| crystal | symmetry | case | theory | calculated bandgap energy [eV] | experiment |
|---|---|---|---|---|---|
| cubic sodium tetrathioantimonate | - | +6.75% shear strain between [001] and [110] | SCAN | 2.14 | - |
| ruthenia | P42/mnm, No. 136 | - | SCAN | 0.00 | band gap = 0 eV (rutile, metallic, no gap) |